[r2SCAN+rVV10] Ba₂I₂O₂Zn in No. 12: calculated smallest direct band-gap energy Eg,dir = 4.29 eV
[DFT (r2SCAN)] LuPbPt in No. 216: magnetic moment = 0.00 μB/atom
[r2SCAN+rVV10] Au₄Sr₅Te₃ in No. 164: atomic volume = 31.1 Å3/atom
[DFT (r2SCAN)] sodium tetrathioarsenate in No. 114: enthalpy of formation = -0.93 eV per atom
[Boltzmann equation in PBEsol] α-strontium monouranate, temperature: 600: PBEsol mean lattice thermal conductivity κL at 600 K = 4.27 W/m-K
[DFT (r2SCAN)] Na2Pd4TlIn in P4/mmm: direction-averaged CLTE at 300 K (full QHA with r2SCAN) = 24.4 ppm/K, proportion of the positive part of the thermal expansion coefficient α at 300 K cancelled by phonons with Grüneisen parameter γ < 0, from the r2SCAN functional = 0.0 %, Eα² at 300 K (Young's modulus E, mean linear CTE α from r2SCAN) = 39.7 J/(m³ K²)
[DFT (r2SCAN)] Co₂NpPa in No. 17: maximum local moment m_max = 2.60 Bohr magnetons, μ0M = 0.00 T, abs((N_↑ − N_↓)/(N_↑ + N_↓)) at EF = 0.0 %
[rev-vdW-DF2] HNa₃O in No. 148: magnetic moment = 0.00 μB/atom
[DFT (r2SCAN)] AgAsMoO₆ in No. 62, gap: G0W0, wavelength: 589, thickness: 500: calculated Kane energy parameter of the lowest vertical band-to-band transition = 0.02 eV
[DFT (r2SCAN)] HfRuSb in F-43m: enthalpy of formation = -0.60 eV per atom
[r2SCAN with independent particles and HSE06's gap, at 589 nm] Cd₅K₃₄O₂₄Si in No. 157: double refraction at 589 nm (if that is longer than the direct-gap wavelength) = 0.013, index of refraction at λ = 589 nm (if hν is below the direct bandgap) = 1.80
[DFT (PBEsol)] Cd₂CsSb₂ in No. 139: ρ(300 K) for 8 nm × 8 nm wire = 58.3 μΩ-cm
[PBEsol, with the gap widened to HSE06's] F₃LiRa in No. 221, carriers: electrons: optical dielectric constant ε∞ with the gap opened to match HSE06 = 2.5, static relative permittivity εr with the bandgap opened to match HSE06 = 14.6
[DFT (r2SCAN)] NiPtS₂ in No. 53: calculated band gap Eg = 0.15 eV
[r2SCAN+rVV10] Ba₂Cl₆Zn in No. 189: enthalpy of formation = -2.38 eV per atom
[an optimally tuned hybrid with spin-orbit coupling] GeK₂Se₄Zn in No. 82: calculated band gap Eg = 3.30 eV
[hybrid DFT (HSE06)] N₈PbSn₅ in No. 216: calculated smallest direct band-gap energy Eg,dir = 1.05 eV, theoretical density = 8.12 g cm⁻³, decomposition energy (negative if stable) = 365 meV per atom
[DFT (r2SCAN)] MoCo2P3 in P-6m2: theoretical density = 6.73 g cm⁻³, decomposition energy (negative if stable) = 26 meV per atom, cohesion energy = 4.76 eV per atom, DOS at EF = 0.37 per eV per atom
[r2SCANh] CoLi₂NiO₄ in No. 10: maximum local moment m_max = 0.91 Bohr magnetons, μ0M = 0.18 T, FM stabilisation energy against the most favourable competing order = 2 meV per magnetic atom
[r2SCAN+rVV10, from the optical spectrum] SZr₂ in No. 164: intraband plasma energy ħω_p = 3.09 eV
[DD-RSH-CAM with spin-orbit coupling] RbCaSb in P4/nmm: calculated band gap Eg = 2.65 eV
[DFT (r2SCAN)] SbTc in No. 194: atomic volume = 20.0 Å3/atom
[a learned potential, Reuss's bound at 300 K, on a structure that the potential relaxed and DFT didn't] Ca₄P₆Rh₆Sc in No. 229: KR (300 K, MLIP) = 128.9 GPa
[DFT (r2SCAN)] CsSrAu4 in P6/mmm: enthalpy of formation = -0.56 eV per atom